DFT results

At the r2SCAN+U level, monoclinic MoSbF8 [C2/m, No. 12] shows a net magnetization of 0.00 μ_B/atom.
According to r2SCANh, orthorhombic NaAgMnTe2 (sodium silver manganese telluride) [Fdd2, No. 43] has a net magnetization of 0.00 μ_B/atom.
At the r2SCAN level, SrCd2 [P6/mmm] shows a net magnetization of 0.00 μ_B/atom.
According to r2SCAN, tetragonal NdThOs3Si3 (neodymium thorium osmium silicide) [P4/nmm, No. 129] (remark: 4f moments left out) has a net magnetization of 0.00 μ_B/atom.
According to vdW-DF3-opt2, monoclinic OsSbS [P21/c, No. 14] has a net magnetization of 0.00 μ_B/atom.
At the HSEsol level, CsTlSnBr6 [F-43m] shows a net magnetization of 0.00 μ_B/atom.
At the PBE level, cubic thorium monotelluride [Fm-3m, No. 225] shows a net magnetization of 0.00 μ_B/atom.
According to r2SCAN+rVV10, trigonal HgTa3Te6 (mercury tantalum telluride) [P-3m1, No. 164] has a net magnetization of 0.00 μ_B/atom.